Calculated properties

crystal & symmetry & case & functional & remark & result & measured \\
\hline
Rb2MgMnF6 & Fm-3m & spins alternating (001) planes & TPSSh & - & largest local magnetic moment (spin contribution) 4.636 μ_B & - \\
Ba2Pt & R-3m & - & PBEsol & doubtful & E_f -0.61 eV atom⁻¹ & - \\
PdSi & Pm3̄m, no. 221 & pressure: 3 GPa & HSE06 & - & theoretical bandgap 0.00 eV & PdSi (B31, Pnma) at ambient pressure: band gap 0 eV (a metal, no gap) \\
A15 Nb3Si & Pm-3n & - & rSCAN & - & DOS within ~0.2 eV of EF 1.303 states/eV per atom & - \\
As2SSe2 & C2/m & at 2 GPa & MN12-SX & - & R(589 nm) 48.26 %; n(589 nm) 5.237; n(193 nm) 1.154; optical extinction coefficient at a wavelength of 193 nm 2.269 & As2SSe2 (amorphous) at ambient pressure: refractive index 2.7 (at 1550 nm) \\
AlPt₂Ti & P4/mmm, no. 123 & - & HSE12 & - & DOS within ~0.2 eV of EF 0.288 states/eV per atom; average vF 6.321 10⁵ m/s; Voigt-Reuss-Hill Poisson ratio ν_VRH 0.306; longitudinal wave speed cL in a polycrystal 5.103 km s⁻¹; polycrystalline transverse sound velocity 2.697 km s⁻¹; Debye temperature from elastic constants 367.4 K & - \\
Ni₇Rh & Fm3̄m, no. 225 & - & PBEsol & - & DOS within ~0.2 eV of EF 1.651 states/eV per atom; electron spin polarization in an energy window around EF -63.90 %; largest local magnetic moment (spin contribution) 0.794 μ_B & - \\
MoPt₅ & P6̄2m, no. 189 & - & r²SCAN-L & - & DOS within ~0.2 eV of EF 1.214 states/eV per atom & - \\
C₅Hf₄W & R3m, no. 160 & - & PET-OMAD-S (machine-learned potential) & - & bulk modulus 171 GPa & - \\
Ag3TeSe4 & Cmmm & -1% uniaxial strain along [001] & PBEsol & doubtful & DOS within ~0.4 eV of EF 0.429 states/eV per atom & - \\
Al₄Ni₂Ru & R3m, no. 160 & - & r2SCAN & - & volume 13.5 Å³ per atom & - \\
BNi₂ & P6₃/mmc, no. 194 & - & PBEsol+DMFT & - & theoretical bandgap 0.00 eV & BNi2 (I4/mcm): band gap 0 eV (metallic, no gap) \\
CGaHfMn & P6̄m2, no. 187 & FM ordering & vdW-DF-cx+SOC & - & DOS within ~0.2 eV of EF 0.612 states/eV per atom; largest local magnetic moment (spin contribution) 1.326 μ_B; maximum absolute m_orb over all atomic sites 0.008 μ_B & - \\
L12-ordered CrPt₃ & - & - & PBEsol+DMFT & - & long-time d-shell moment in the paramagnet (maximum over sites) 3.369 μ_B; maximum equal-time d-shell moment 3.649 μ_B & - \\
HfMn₂Sb₂ & I4/mmm, no. 139 & - & rSCAN & - & magnetization M 1.42 Bohr magnetons per atom & - \\
HfRb₄Se₄ & I4̄2m, no. 121 & under biaxial strain of +2.25% in the (001) plane & MACE-MPA-0 (machine-learned potential) & - & volume 52.0 Å³ per atom & - \\
CdHfO₃ & R3̄, no. 148 & - & r2SCAN & - & volume 13.1 Å³ per atom & - \\
AgInSeTe & Cc, no. 9 & ordered P1 structure with 67% unlike-atom pairs & r2SCAN & - & volume 30.9 Å³ per atom & - \\
AuIn₂Ti₃ & P4/mmm, no. 123 & - & r2SCAN & - & density ρ 8.652 g cm⁻³; average distance from each atom to its closest neighbor 2.904 angstrom; lattice parameter a 2.974 angstrom; unit cell dimension c 12.37 angstrom; average distance from the Ti site to the atoms in its nearest-neighbour shell 3.000 angstrom & - \\
Cu₂HgS₄Ti & I4̄2m, no. 121 & uniaxial strain ε = +2.25% along [100] & SevenNet-l3i5 (machine-learned potential) & - & E_strained − E_unstrained 0.841 meV atom⁻¹; uniaxial stress (tension positive) 0.601 GPa & - \\
Al₆MoNb & P4/mmm, no. 123 & uniaxial strain ε = -3% along [001] & WC & - & DOS within ~0.2 eV of EF 0.506 states/eV per atom & - \\
ordered Zn₀.₅Hg₀.₅S & P2₁/m, no. 11 & - & LDA & - & Hill-averaged shear modulus GH 10.81 GPa; polycrystalline Young's modulus (Hill) 27.14 GPa; Voigt-Reuss-Hill Poisson ratio ν_VRH 0.255 & - \\
BiCsInK & R3m, no. 160 & - & BLYP & - & theoretical bandgap 0.41 eV & - \\
BGeNi₄ & P4/mmm, no. 123 & keeping the Ni₄BSi lattice & HSE06 & - & bulk modulus 248 GPa & - \\
B₄HfTi₂ & Immm, no. 71 & - & MACE-MPA-0 (machine-learned potential) & - & E_f -0.94 eV atom⁻¹ & - \\
PtSn4S10 & P-3m1 & - & rev-vdW-DF2 & - & density ρ 4.984 g cm⁻³; average distance from each atom to its closest neighbor 2.555 angstrom; lattice parameter a 3.663 angstrom; unit cell dimension c 28.40 angstrom; average Pt-site bond length (6 nearest neighbors) 2.421 angstrom & - \\
FeCo2Pd5 & Cmmm & - & SevenNet-0 (machine-learned potential) & without LO-TO splitting & top zone-centre optical mode 192 cm-1 & - \\
C₆Cl₃F₃ & C2/c, no. 15 & - & HSE06+D3(BJ) & - & theoretical bandgap 4.77 eV & - \\
Au₂Ge₂Np & I4/mmm, no. 139 & - & MACE-MPA-0 (machine-learned potential) & not the ground state & bulk modulus 92 GPa & - \\
In₃Pd₂Y & P6/mmm, no. 191 & - & PET-OMAD-S (machine-learned potential) & without LO-TO splitting & top zone-centre optical mode 249 cm-1 & - \\
TiAl3-type Pd3In & I4/mmm & +2.4% shear strain between [100] and [001] & r2SCAN & - & R(589 nm) 62.67 %; n(589 nm) 2.405; optical extinction coefficient at a wavelength of 589 nm 3.765; n(193 nm) 1.348; optical extinction coefficient at a wavelength of 193 nm 1.422 & - \\
Hg₂MgN₄W & I4̄2m, no. 121 & - & r2SCAN & - & orientationally averaged effective hole mass (harmonic average) 3.076 mₑ & - \\